Compound  Case  Method  Remark  Segregation energy, ninth to second atomic layer, negative values favorable [eV]  Surface segregation energy from the 9th to the 3rd atomic layer (between dimer rows), negative if favored [eV]  E(layer 4, between dimer rows) − E(layer 9), negative if favorable [eV]  E(layer 4, under a dimer row) − E(layer 9), negative if favorable [eV]  Energy to move the atom from the ninth to the sixth atomic layer, negative if favourable [eV]
Si(001)-2×1 with an P top layer, adsorbate-free  neutral Sb atom on Si's site, 2.36 nm² cell  HSE06-D3(BJ)//r2SCAN+rVV10  r2SCAN+rVV10 missed its lab check; a carrier lies partly on the slab's underside; a state is metallic, and so sensitive to the k-mesh; its electronic state is in doubt  -0.53  -0.37  -0.28  -0.02  -0.11